Calculated properties

We ran RPBE//rev-vdW-DF2 on the dissociation of adsorbed (CH3)2NNH2 into adsorbed CH3N(CH2)NH2 and H on F-precovered Mo(110) (10.7 F atoms per nm²) (A = 1.12 nm²) (remark: the layer rearranges into a higher form than its reference, and a lower one may exist; the layer has a lower arrangement that the search missed; the barrier may be too high, as the path starts above the reactants' lowest state) and found that its forward barrier Ea,fwd, referenced to the adsorbed reactant is 0.93 eV.
We ran rev-vdW-DF2 on the reaction Ir(EtCp)(chd)* → Ir(EtCp)* + chd* on Ir(211) precovered with 1.6 (EtCp) per nm² (1.82 nm² cell, chd: 1,3-cyclohexadiene) (remark: this method missed its lab check on clean surfaces' barriers; an adsorbate's ring lies on the surface, and has nearly left its metal) and found that its forward barrier Ea,fwd, referenced to the adsorbed reactant is 0.82 eV.
We ran optB88-vdW//rev-vdW-DF2 on the H2O2* → 2 OH* step on Rh(111) bearing an adlayer of 9.9 CO/nm² (A = 1.01 nm²) (remark: the same calculation in rev-vdW-DF2 missed its lab check on clean surfaces' barriers) and found that its forward barrier Ea,fwd, referenced to the adsorbed reactant is 0.16 eV and its reverse activation energy relative to the separately adsorbed products is 2.37 eV.
We ran rev-vdW-DF2 on the decomposition of SiCH2CHCH2* into CH2CHCH2* and Si* over Co/Si-terminated CoSi2(110) (remark: this method missed its lab check) and found that its forward barrier Ea,fwd, referenced to the adsorbed reactant is 0.90 eV.